Simulation summary

We ran r2SCAN on BaLaPd2 (space group Pmn2_1) and found that its shear modulus G is 15 GPa and its Young's modulus is 42 GPa.
When HfZrWC3 (space group P63mc) is calculated with r2SCAN, the volume per atom is 11.8 Å³ per atom.
When Zr3Sb(101) surface (space group P4_2/n) is calculated with r2SCAN, the work function φ is 3.73 eV.
When NpB6O12 (space group C2/c) is calculated with r²SCAN+rVV10, the bulk modulus B is 51 GPa.
When Ba18Y11BiMo6O54 (space group P-1) is calculated with r²SCAN, without spin-orbit coupling, over all directions, the electron band mass is 3.19 m0.
We ran r2SCAN on the (01-18) surface of YTa3C4 (space group R-3m) and found that its ΔE_H* (r2SCAN) is -0.71 eV.
When bismuth oxide (Bi2O3) (space group P2/c) (orbitals: Bi O) is calculated with r²SCAN+D4, the layer exfoliation energy is 27.2 meV/Å^2, the monolayer VBM Bi(s) fraction is 9 %, the relative Bi-p weight at the valence band edge of the isolated layer is 18 %, the monolayer VBM O(s) fraction is 1 %, the relative O-p weight at the valence band edge of the isolated layer is 71 % and the Bi s-orbital character of the CBM in the freestanding monolayer is 10 %.
When Ga2GeTe2 (space group P-3m1) is calculated with r²SCAN+rVV10, the shear modulus G is 20 GPa and the Young's modulus is 48 GPa.
When Ag16PbMg7Ge8Se32 (space group P1) is calculated with HSEsol, the mass density is 5.31 g/cm^3.
When AgZn2AlTe4 (space group I-42m) is calculated with HSE06, the valence band complexity factor N_v*K* from HSE06 is 1.0, the m_h* in the lightest direction (HSE06) is 0.45 m0, the m_h* in the heaviest direction (HSE06) is 0.56 m0, the min[E_VB1(k) − E_VB2(k)] for the top two valence bands near the VBM (HSE06) is 0.00 eV, the assured hole Fermi surface complexity factor (HSE06) is 1.0 and the assured hole DOS mass m_dh calculated with the HSE06 hybrid functional is 0.53 m0.
We ran r2SCAN on CaYNi4 (space group Immm) and found that its enthalpy of formation is -0.18 eV atom⁻¹.
When RbAu(OH)4 (space group C2/m) is calculated with r²SCAN+rVV10, the bulk modulus B is 34 GPa.